r2SCAN, quasi-harmonic to first order run on HfNb3O6 (R-3) finished: mean linear thermal expansion coefficient at 300 K from r2SCAN = 3.6 ppm/K, r²SCAN mean coefficient of linear thermal expansion (CLTE) between 300 and 1000 K = 4.6 ppm/K, r2SCAN Grüneisen parameter γ at 300 K = 0.71, thermal pressure coefficient αK_T at 300 K calculated with r²SCAN = 1.61 MPa/K
r2SCAN, quasi-harmonic to first order run on Co4Zn9 (I-43m) finished: mean linear thermal expansion coefficient at 300 K from r2SCAN = 15.8 ppm/K, r²SCAN mean coefficient of linear thermal expansion (CLTE) between 300 and 1000 K = 16.4 ppm/K, r2SCAN Grüneisen parameter γ at 300 K = 1.78, thermal pressure coefficient αK_T at 300 K calculated with r²SCAN = 5.40 MPa/K
r2SCAN, quasi-harmonic to first order run on ScSbO4 (Cmmm) finished: mean linear thermal expansion coefficient at 300 K from r2SCAN = 4.1 ppm/K, r²SCAN mean coefficient of linear thermal expansion (CLTE) between 300 and 1000 K = 5.5 ppm/K, r2SCAN Grüneisen parameter γ at 300 K = 0.87, thermal pressure coefficient αK_T at 300 K calculated with r²SCAN = 2.22 MPa/K
r2SCAN, quasi-harmonic to first order run on LaMoBO6 (P21) finished: mean linear thermal expansion coefficient at 300 K from r2SCAN = 7.4 ppm/K, r²SCAN mean coefficient of linear thermal expansion (CLTE) between 300 and 1000 K = 8.3 ppm/K, r2SCAN Grüneisen parameter γ at 300 K = 0.95, thermal pressure coefficient αK_T at 300 K calculated with r²SCAN = 2.10 MPa/K
r2SCAN, quasi-harmonic to first order run on MnCu4Sn (F-43m) finished: mean linear thermal expansion coefficient at 300 K from r2SCAN = 16.7 ppm/K, r²SCAN mean coefficient of linear thermal expansion (CLTE) between 300 and 1000 K = 17.2 ppm/K, r2SCAN Grüneisen parameter γ at 300 K = 2.15, thermal pressure coefficient αK_T at 300 K calculated with r²SCAN = 6.14 MPa/K
r2SCAN, quasi-harmonic to first order run on Cu3In (P63/mmc) finished: mean linear thermal expansion coefficient at 300 K from r2SCAN = 18.4 ppm/K, r2SCAN Grüneisen parameter γ at 300 K = 2.30, thermal pressure coefficient αK_T at 300 K calculated with r²SCAN = 6.63 MPa/K
r2SCAN, quasi-harmonic to first order run on Cu6SnSb (P-6m2) finished: mean linear thermal expansion coefficient at 300 K from r2SCAN = 21.1 ppm/K, r2SCAN Grüneisen parameter γ at 300 K = 2.48, thermal pressure coefficient αK_T at 300 K calculated with r²SCAN = 6.98 MPa/K
r2SCAN, quasi-harmonic to first order run on AlMoO4 (C2/m) finished: mean linear thermal expansion coefficient at 300 K from r2SCAN = 4.3 ppm/K, r²SCAN mean coefficient of linear thermal expansion (CLTE) between 300 and 1000 K = 5.9 ppm/K, r2SCAN Grüneisen parameter γ at 300 K = 1.10, thermal pressure coefficient αK_T at 300 K calculated with r²SCAN = 3.19 MPa/K
r2SCAN, quasi-harmonic to first order run on TiNb3O6 (R-3) finished: mean linear thermal expansion coefficient at 300 K from r2SCAN = 5.0 ppm/K, r²SCAN mean coefficient of linear thermal expansion (CLTE) between 300 and 1000 K = 6.1 ppm/K, r2SCAN Grüneisen parameter γ at 300 K = 0.99, thermal pressure coefficient αK_T at 300 K calculated with r²SCAN = 2.39 MPa/K
r2SCAN, quasi-harmonic to first order run on ThC2 (I4/mmm) finished: mean linear thermal expansion coefficient at 300 K from r2SCAN = 7.3 ppm/K, r²SCAN mean coefficient of linear thermal expansion (CLTE) between 300 and 1000 K = 8.2 ppm/K, r2SCAN Grüneisen parameter γ at 300 K = 1.51, thermal pressure coefficient αK_T at 300 K calculated with r²SCAN = 3.12 MPa/K [experimental value: ThC2 (C2/c): linear thermal expansion coefficient = 8.5 10⁻⁶/K (298 K)]
r2SCAN, quasi-harmonic to first order run on Hf2ZrO3 (P-62m) finished: mean linear thermal expansion coefficient at 300 K from r2SCAN = 6.7 ppm/K, r²SCAN mean coefficient of linear thermal expansion (CLTE) between 300 and 1000 K = 7.9 ppm/K, r2SCAN Grüneisen parameter γ at 300 K = 1.64, thermal pressure coefficient αK_T at 300 K calculated with r²SCAN = 4.37 MPa/K, αa (300 K, r2SCAN) = 5.3 ppm/K, axial thermal expansivity along b at T = 300 K from r²SCAN = 5.3 ppm/K
r2SCAN, quasi-harmonic to first order run on Mn2GaCr3Se8 (R-3m) finished: mean linear thermal expansion coefficient at 300 K from r2SCAN = 8.7 ppm/K, r²SCAN mean coefficient of linear thermal expansion (CLTE) between 300 and 1000 K = 9.2 ppm/K, r2SCAN Grüneisen parameter γ at 300 K = 1.04, thermal pressure coefficient αK_T at 300 K calculated with r²SCAN = 1.85 MPa/K
r2SCAN, quasi-harmonic to first order run on BaZrSi3O9 (P-6c2) finished: mean linear thermal expansion coefficient at 300 K from r2SCAN = 3.0 ppm/K, r²SCAN mean coefficient of linear thermal expansion (CLTE) between 300 and 1000 K = 4.1 ppm/K, r2SCAN Grüneisen parameter γ at 300 K = 0.50, thermal pressure coefficient αK_T at 300 K calculated with r²SCAN = 0.96 MPa/K
r2SCAN, quasi-harmonic to first order run on Y5Si2B8 (P4/mbm) finished: mean linear thermal expansion coefficient at 300 K from r2SCAN = 7.3 ppm/K, r²SCAN mean coefficient of linear thermal expansion (CLTE) between 300 and 1000 K = 8.7 ppm/K, r2SCAN Grüneisen parameter γ at 300 K = 1.27, thermal pressure coefficient αK_T at 300 K calculated with r²SCAN = 2.68 MPa/K
r2SCAN, quasi-harmonic to first order run on Re4Al3 (I4/mmm) finished: mean linear thermal expansion coefficient at 300 K from r2SCAN = 6.0 ppm/K, r²SCAN mean coefficient of linear thermal expansion (CLTE) between 300 and 1000 K = 6.5 ppm/K, r2SCAN Grüneisen parameter γ at 300 K = 1.67, thermal pressure coefficient αK_T at 300 K calculated with r²SCAN = 4.39 MPa/K
r2SCAN, quasi-harmonic to first order run on SmScO3 (Pnma) finished: mean linear thermal expansion coefficient at 300 K from r2SCAN = 7.6 ppm/K, r²SCAN mean coefficient of linear thermal expansion (CLTE) between 300 and 1000 K = 8.9 ppm/K, r2SCAN Grüneisen parameter γ at 300 K = 1.52, thermal pressure coefficient αK_T at 300 K calculated with r²SCAN = 3.95 MPa/K
r2SCAN, quasi-harmonic to first order run on ZrSn3O8 (Pmmm) finished: mean linear thermal expansion coefficient at 300 K from r2SCAN = 3.4 ppm/K, r²SCAN mean coefficient of linear thermal expansion (CLTE) between 300 and 1000 K = 4.6 ppm/K, r2SCAN Grüneisen parameter γ at 300 K = 0.80, thermal pressure coefficient αK_T at 300 K calculated with r²SCAN = 2.01 MPa/K
r2SCAN, quasi-harmonic to first order run on Dy3Au3Sb4 (I-43d) finished: mean linear thermal expansion coefficient at 300 K from r2SCAN = 13.5 ppm/K, r²SCAN mean coefficient of linear thermal expansion (CLTE) between 300 and 1000 K = 13.7 ppm/K, r2SCAN Grüneisen parameter γ at 300 K = 2.11, thermal pressure coefficient αK_T at 300 K calculated with r²SCAN = 3.54 MPa/K
r2SCAN, quasi-harmonic to first order run on Os11IrSi12 (P4/mmm) finished: mean linear thermal expansion coefficient at 300 K from r2SCAN = 7.4 ppm/K, r²SCAN mean coefficient of linear thermal expansion (CLTE) between 300 and 1000 K = 8.0 ppm/K, r2SCAN Grüneisen parameter γ at 300 K = 2.36, thermal pressure coefficient αK_T at 300 K calculated with r²SCAN = 6.85 MPa/K
r2SCAN, quasi-harmonic to first order run on Zn4B6O13 (I-43m) finished: mean linear thermal expansion coefficient at 300 K from r2SCAN = 3.3 ppm/K, r²SCAN mean coefficient of linear thermal expansion (CLTE) between 300 and 1000 K = 5.3 ppm/K, r2SCAN Grüneisen parameter γ at 300 K = 0.76, thermal pressure coefficient αK_T at 300 K calculated with r²SCAN = 1.93 MPa/K
r2SCAN, quasi-harmonic to first order run on V2CrMnSi (R3m) finished: mean linear thermal expansion coefficient at 300 K from r2SCAN = 9.2 ppm/K, r²SCAN mean coefficient of linear thermal expansion (CLTE) between 300 and 1000 K = 9.9 ppm/K, r2SCAN Grüneisen parameter γ at 300 K = 1.38, thermal pressure coefficient αK_T at 300 K calculated with r²SCAN = 4.01 MPa/K
r2SCAN, quasi-harmonic to first order run on B21O24N5 (P312) finished: mean linear thermal expansion coefficient at 300 K from r2SCAN = -4.8 ppm/K, r²SCAN mean coefficient of linear thermal expansion (CLTE) between 300 and 1000 K = -3.5 ppm/K, r2SCAN Grüneisen parameter γ at 300 K = -0.32, thermal pressure coefficient αK_T at 300 K calculated with r²SCAN = -0.24 MPa/K
r2SCAN, quasi-harmonic to first order run on ZrW2N4 (Pbcn) finished: mean linear thermal expansion coefficient at 300 K from r2SCAN = 3.9 ppm/K, r²SCAN mean coefficient of linear thermal expansion (CLTE) between 300 and 1000 K = 5.0 ppm/K, r2SCAN Grüneisen parameter γ at 300 K = 1.26, thermal pressure coefficient αK_T at 300 K calculated with r²SCAN = 3.17 MPa/K
r2SCAN, quasi-harmonic to first order run on LaNi12 (I4/mmm) finished: mean linear thermal expansion coefficient at 300 K from r2SCAN = 11.9 ppm/K, r²SCAN mean coefficient of linear thermal expansion (CLTE) between 300 and 1000 K = 12.7 ppm/K, r2SCAN Grüneisen parameter γ at 300 K = 1.73, thermal pressure coefficient αK_T at 300 K calculated with r²SCAN = 5.65 MPa/K
r2SCAN, quasi-harmonic to first order run on MgNiZn (Cmcm) finished: mean linear thermal expansion coefficient at 300 K from r2SCAN = 18.4 ppm/K, r2SCAN Grüneisen parameter γ at 300 K = 1.83, thermal pressure coefficient αK_T at 300 K calculated with r²SCAN = 5.13 MPa/K
r2SCAN, quasi-harmonic to first order run on PmPd4Hg (F-43m) finished: mean linear thermal expansion coefficient at 300 K from r2SCAN = 13.3 ppm/K, r²SCAN mean coefficient of linear thermal expansion (CLTE) between 300 and 1000 K = 13.7 ppm/K, r2SCAN Grüneisen parameter γ at 300 K = 2.36, thermal pressure coefficient αK_T at 300 K calculated with r²SCAN = 5.25 MPa/K
r2SCAN, quasi-harmonic to first order run on NiGaAl2 (Pnma) finished: mean linear thermal expansion coefficient at 300 K from r2SCAN = 12.4 ppm/K, r²SCAN mean coefficient of linear thermal expansion (CLTE) between 300 and 1000 K = 13.4 ppm/K, r2SCAN Grüneisen parameter γ at 300 K = 1.67, thermal pressure coefficient αK_T at 300 K calculated with r²SCAN = 4.35 MPa/K
r2SCAN, quasi-harmonic to first order run on Ta4Os2C (Fd-3m) finished: mean linear thermal expansion coefficient at 300 K from r2SCAN = 5.8 ppm/K, r²SCAN mean coefficient of linear thermal expansion (CLTE) between 300 and 1000 K = 6.1 ppm/K, r2SCAN Grüneisen parameter γ at 300 K = 1.99, thermal pressure coefficient αK_T at 300 K calculated with r²SCAN = 4.99 MPa/K
r2SCAN, quasi-harmonic to first order run on rhombohedral LaOF (R-3m) finished: mean linear thermal expansion coefficient at 300 K from r2SCAN = 12.0 ppm/K, r²SCAN mean coefficient of linear thermal expansion (CLTE) between 300 and 1000 K = 13.0 ppm/K, r2SCAN Grüneisen parameter γ at 300 K = 1.84, thermal pressure coefficient αK_T at 300 K calculated with r²SCAN = 4.15 MPa/K, αa (300 K, r2SCAN) = 10.5 ppm/K, axial thermal expansivity along b at T = 300 K from r²SCAN = 10.5 ppm/K
r2SCAN, quasi-harmonic to first order run on Ru7B3 (P63mc) finished: mean linear thermal expansion coefficient at 300 K from r2SCAN = 6.3 ppm/K, r²SCAN mean coefficient of linear thermal expansion (CLTE) between 300 and 1000 K = 7.1 ppm/K, r2SCAN Grüneisen parameter γ at 300 K = 1.84, thermal pressure coefficient αK_T at 300 K calculated with r²SCAN = 5.83 MPa/K
r2SCAN, quasi-harmonic to first order run on Hf3TiAl3 (P6mm) finished: mean linear thermal expansion coefficient at 300 K from r2SCAN = 7.8 ppm/K, r²SCAN mean coefficient of linear thermal expansion (CLTE) between 300 and 1000 K = 8.3 ppm/K, r2SCAN Grüneisen parameter γ at 300 K = 1.36, thermal pressure coefficient αK_T at 300 K calculated with r²SCAN = 2.84 MPa/K
r2SCAN, quasi-harmonic to first order run on Be2GeO4 (R-3) finished: mean linear thermal expansion coefficient at 300 K from r2SCAN = 3.0 ppm/K, r²SCAN mean coefficient of linear thermal expansion (CLTE) between 300 and 1000 K = 5.5 ppm/K, r2SCAN Grüneisen parameter γ at 300 K = 0.58, thermal pressure coefficient αK_T at 300 K calculated with r²SCAN = 1.50 MPa/K